Br2Cl4K2Os in Imm2, pressurized to 2 GPa by PBE -> magnetic moment 0.22 μB per atom
IrO4W in Pmmm, -1% [100] uniaxial strain by MACE-MPA-0 (machine-learned potential) (remark: doubtful: it relaxed to a cell whose proportions differ from the given one's by over 8%) -> volume 11.7 Å³ per atom
HfSeTe, sheet, +2.4% equibiaxial in-plane strain by r2SCAN -> electron affinity 4.91 eV
CdCu2O4Sn in P-3m1, -0.75% equibiaxial strain in (0001) by HSE06 -> theoretical band gap 0.00 eV
ordered Si0.125Ge0.875 in P-43m, +2% equibiaxial strain in (110) by PBEsol -> volume 23.3 Å³ per atom
In2N4ScY in Cm, [001]–[010] shear strain: +3% by PBE -> theoretical smallest direct gap 1.202 eV
GaAl3O6 in R3, +1.2% biaxial strain in the (0001) plane by PBE+D3 -> electron effective mass 0.36 electron masses
Mn2Ni5Pt in Pmmm, +1% [100] uniaxial strain by PBEsol -> theoretical band gap 0.00 eV
CoNb4Si in P4/mcc by r2SCAN -> density of states within about 0.4 eV of the Fermi level 0.843 states/eV per atom
Hf4O12SnZn3 in Im-3 by PBEsol -> electron effective mass 0.83 electron masses
ordered Hf0.5Zr0.5O2 in Pban by MACE-MPA-0 (machine-learned potential) -> volume 11.5 Å³ per atom
GaAlNP in P3m1 by vdW-DF-cx -> formation energy -0.49 eV per atom
BO2N, sheet, -1% uniaxial strain in its plane, at right angles to a shortest lattice vector by SevenNet-0 (machine-learned potential) -> energy relative to the unstrained cell 0.596 meV/atom, uniaxial stress, positive in tension -1.067 N/m
HfMoS4 in Pm by LAK -> density of states within about 0.2 eV of the Fermi level 0.473 states/eV per atom
ordered InP0.25As0.75 in Pmm2, +2.4% equibiaxial strain in (001) by PBE -> energy relative to the unstrained cell 6.504 meV/atom, mean in-plane stress, positive in tension 1.537 GPa
Au2CdY in Fm-3m by AM05 -> volume 19.9 Å³ per atom